Crystal & Theory & Remark & Upper-terrace surface diffusion activation energy, hop mechanism [eV] & Activation energy for adatom hopping along the foot of the step [eV] & Energy barrier for an adatom at the upper step edge to hop down to the lower terrace [eV] & E$_{ES}$ (hopping), descent saddle relative to terrace saddle [eV] & Step-edge exchange barrier for downward transport, referenced to the adatom at the upper edge [eV] & Saddle-point energy for step descent by exchange relative to the terrace-diffusion saddle point [eV] \\
\hline
isolated Mo adatom at the B-type step (triangular microfacet) on Rh(111) & r2SCAN+rVV10 & this method missed its lab check on barriers; the adatom is metastable, as it's lower once it enters or rearranges the surface; the slab's magnetism may be an artefact & 0.443 & 0.529 & 0.540 & 0.639 & 0.056 & 0.154 \\
single Cu adatom at an A-type step on Cu(111) with 50% Ag in the edge row, at every other site & PBEsol & the same calculation in r2SCAN+rVV10 missed its lab check on barriers; the added element's arrangement is assumed & 0.065 & 0.305 & 0.791 & 0.649 & 0.341 & 0.200 \\
a single Ru adatom at an A step (with a square microfacet) of Ir(111) & r2SCAN+rVV10 & this method missed its lab check on barriers; functionals disagree on its spin & 0.255 & 1.001 & 0.553 & 0.153 & 0.561 & 0.161 \\